Compound & Symmetry & Case & Functional & Remark & Core-level Ga 2p binding-energy shift (relative to the perfect crystal) [eV] & Initial-state part of the Ga 2p shift (relative to the perfect crystal) [eV] & Final-state (screening) part of the Ga 2p shift (relative to the perfect crystal) [eV] \\
\hline
ZnGaInO$_4$ & P2/m, #10 & Hf substituting for Ga, Ga and Zn ordered in rows, charge +1, atom: Ga with 5 O at 1.87 to 2.41 Å, 3.2 Å from the defect & r2SCAN ΔSCF & such values missed their lab check, which had only other elements & 0.53 & 0.55 & -0.02 \\